Compound & Space group & Method & Shear modulus [GPa] & Young's modulus [GPa] \\
\hline
Ti7N6 & R-3 & r2SCAN meta-GGA & 168 & 412 \\
Hf3Ti4Nb9Ge8C12 & R3m & r2SCAN meta-GGA & 104 & 264 \\